Calculated properties

Formula & Symmetry & Case & Functional & Remark & net unpaired spin on all hydrogen atoms combined [electrons] & net unpaired spin on all hafnium atoms combined [electrons] & net unpaired spin on all oxygen atoms combined [electrons] & net unpaired spin on all titanium atoms combined [electrons] \\
\hline
HfO2 & Pca21 & Ti on Hf's site next to interstitial H, charge 0, spin 1/2, about C1 symmetry & HSE06 & the electron may be partly the host's own & 0.01 & 0.01 & 0.07 & 0.91 \\